Crystal & Symmetry & Case & Theory & Remark & Result \\
\hline
Sn3GeN2Br2 & - & sheet & SCAN & doubtful & ionisation energy 5.65 eV \\
Co1 Pd1 & P3m1 & Fe_Co (site 1 of 4), Fe doping level: 25% & PBE+D2 & - & electronic density of states near the Fermi level (within about 0.4 eV) 0.927 states/eV per atom; DOS spin polarization near E_F -62.61 %; total spin magnetic moment of the cell 9.636 μ_B; largest on-site spin moment 2.894 μ_B \\
Bi4 Ge1 Se4 Sn1 Te4 & - & Va_Se[0] (site 1 of 4) in a sheet, 28-atom simulation cell, with respect to the elemental phases & PBEsol & - & defect formation energy 1.66 eV \\
Ge9 Si1 & R3m & - & PBE & - & bulk modulus 63 GPa \\
GeSb2S2Te2 & R3m & sheet, 2 layers & rVV10 & - & mean distance to the closest neighbouring atom 2.840 Å; geometric thickness (center to center of the outermost atoms) 24.07 Å; average spacing between adjacent layers 13.41 Å \\
CdO & - & (001) film, about 12 Å thick, with Mg for the outermost Cd & PBEsol & - & calculated band gap 0.54 eV \\
Nb1 Si2 Zr1 & R-3m & - & PBE & - & a-axis length 3.712 Å; c lattice constant 18.34 Å; ρ 5.470 g/cm³; mean distance to the closest neighbouring atom 2.610 Å; minimum atomic pair distance r_min 2.587 Å \\
Be1 S3 Se1 Zn3(11-20) slab & P3m1 & d_slab = 3.7 Å & PBE+D3(BJ) & - & calculated minimum direct band gap 3.412 eV \\
Hf2 S2 Se1 Te1 & - & two-dimensional crystal & PBEsol & - & formation energy from the elements -1.31 eV atom⁻¹ \\
Al1 Ga1 La2 O6(1 0 0) slab & I4/m & d_slab = 10.8 Å & LDA & - & calculated band gap 3.24 eV \\
Cd3 Se4 Zn1 & I-42m & two-dimensional crystal, 1 ML & PBE+D3(BJ) & - & hole eff. mass (directional harmonic avg.) 0.675 m_0 \\
Ta2O5 & Cmmm & (110) surface, 11.0 Å film & LDA & - & mean distance to the closest neighbouring atom 1.897 Å; film thickness (nucleus to nucleus) 9.512 Å; minimum atomic pair distance r_min 1.833 Å \\